HSE gives the CsHgBiF6 (11-20) surface in P312 (6.2 Å film) a surface energy of 0.12 J/m2.
r²SCAN predicts that a neutral antimony vacancy in Zr6RhSb2 in P31m (27-atom cell) has a mean outward shift of the defect site's first shell of neighbours of 0.002 Å and a largest shift of a host atom of 0.089 Å.
GGA-PBEsol gives Mg4Pb4TeS3Se4 in P1 a volume of 23.9 Å³/atom.
AM05 gives a film with its surfaces parallel to the (110) planes of Ba3Ag5 (about 9 Å thick, with Ca for the outermost Ba) a density of states within about 0.2 eV of the Fermi level of 0.464 states/eV per atom.
r²SCAN predicts that a neutral P vacancy (site 4 of 4) in InAl7P4As4 in Pm (32-atom cell) has a computed gap between filled and empty levels of 0.000 eV.
GGA-PBEsol gives BaCa3Sr2Fe2O12 in P-4 (remark: doubtful) a net moment of 0.40 μB/atom.
HSE gives a strontium substitutional on yttrium in CaYIr4 in F-43m (1 in 4) a substitution energy of 1.95 eV.
HSE predicts that a neutral bismuth antisite on the indium site (site 1 of 3) in In4Bi3 in R-3 (28-atom cell, In-rich) (remark: doubtful: it includes the strain energy of another functional's geometry) has a defect formation energy of 0.25 eV.